DFT results

Formula  Space group  Method  Remark  Result
BaSrCu2O4  Amm2  r2SCAN+U  -  E_form -1.93 eV/atom
La4PdN  C2/c  DFT-r2SCAN  -  resistivity × MFP, worst axis 31.8 ×10⁻¹⁶ Ω m²
BiMgInCl₆  P3̄1c  r2SCAN+rVV10  -  calculated minimum direct band gap 3.20 eV; calculated fundamental gap including spin–orbit effects 2.13 eV
K3PmEr2Te6  C2/m  DFT-HSE06  4f levels left out  calculated VBM–CBM gap 1.91 eV
Bi₃InSe₆  P2₁/m  r2SCAN+rVV10  -  conduction-band effective mass 0.32 m0
Sc₂BiS  R3m  DFT-r2SCAN  -  bulk modulus B0 79 GPa
Hf₂CrIr  Fm3̄m  DFT-r2SCAN  -  calculated fundamental gap including spin–orbit effects 0.00 eV
MnAsTe₄  P2/m  r2SCAN+rVV10  -  5s orbital population per Te atom (occupied states) 1.9; centre of gravity of the occupied Te 5s states with respect to the Fermi energy -11.05 eV; 5p orbital population per Te atom (occupied states) 4.2; centre of gravity of the occupied Te 5p states with respect to the Fermi energy -2.67 eV